Calculated properties

Calculations on InGaAl4Sb6 (P3m1) with PBEsol (remark: doubtful: the gap is so narrow that the bands may be crossed or inverted) yield a calculated energy gap of 0.1 eV.